Calculated properties

* tetragonal Ti₄FeCo₃ (P4/mmm, No. 123): r2SCAN absorption of a small sphere in water (400 to 700 nm) 8.4 μm²/μm³, absorption of a small sphere in water (700 to 1350 nm) 5.1 μm²/μm³
* tetragonal VW₂Cr (P4/mmm, No. 123): r2SCAN absorption of a small sphere in water (400 to 700 nm) 9.7 μm²/μm³, absorption of a small sphere in water (700 to 1350 nm) 4.2 μm²/μm³